Formula & Space group & Case & Functional & Remark & Result \\
\hline
Ge13 Sn1 & #1 & neutral Ge_i, 28-atom simulation cell & DFT-HSE06 & - & density of states within about 0.4 eV of the Fermi level 0.112 states/eV per atom \\
Ga1 Sc4 Se1 Te2 & #10 & - & vdW-DF-C09 & - & density of states within about 0.4 eV of the Fermi level 0.431 states/eV per atom \\
As1 Ba2 Li4 P3 & #38 & - & PET-OMAD-S (machine-learned potential) & - & transverse speed of sound in a polycrystal 3.166 km/s; elastic Debye temperature 382.1 K \\
Ge1 Pd1 Zr1 & #62 & (001) face, thickness t = 11.5 Å & DFT-r2SCAN & - & mean distance to the nearest neighbour 2.617 Å; distance between the film's outermost nuclei 10.16 Å; shortest distance between two atoms 2.516 Å \\
Fe6Ga & R-3m & (0001) surface, 11.4 Å film & DFT-PBEsol & - & surface energy 3.22 J/m² \\
Cl2 Cs1 & #12 & (010) face, thickness t = 4.7 Å & HLE16 & - & computed band gap 2.38 eV \\
Mo1 S2 Te6 W3 & #25 & Sc_W (site 3 of 3), sublattice concentration 1/6 & PET-MAD-S 1.6 (machine-learned potential) & doubtful: it includes the strain energy of another functional's geometry & substitution energy -1.65 eV \\
Mg1 Ru5 Y6 & #12 & Fe_Ru (site 3 of 3), sublattice concentration 1/10 & r2SCAN+rVV10 & doubtful: it includes the strain energy of another functional's geometry & substitution energy 1.06 eV \\
Cd5 S1 Te4 & #8 & - & DFT-HSE06 & - & computed smallest direct gap 1.388 eV \\
Sn2Ge3Se4Te & Cm & (010) surface, 6.1 Å film & DFT-r2SCAN & - & computed band gap 0.81 eV \\
Ti2TaGe2 & P4/mbm & - & LAK & - & density of states within about 0.4 eV of the Fermi level 0.434 states/eV per atom \\
Ba4 Ca2 Sr1 & #166 & Ta_Ca, 25% Ta doping & DFT-r2SCAN & - & density of states within about 0.4 eV of the Fermi level 1.484 states/eV per atom \\
Mo1 Se6 Ta1 W1 & #8 & two-dimensional structure, layer number N = 1 & r2SCAN-L & - & work function 5.28 eV \\
Te3 Tl2 & #15 & (010) face, thickness t = 6.5 Å & DFT-PBEsol & - & electron affinity 3.94 eV \\
S1 Se3 Sn2 & #156 & Al_Sn (site 1 of 4), sublattice concentration 1/12 & PET-MAD-S 1.6 (machine-learned potential) & doubtful: it includes the strain energy of another functional's geometry & substitution energy -0.52 eV \\
LaZnAsN & P63mc & neutral N vacancy, 32-atom cell & N12 & - & density of states within about 0.4 eV of the Fermi level 0.651 states/eV per atom \\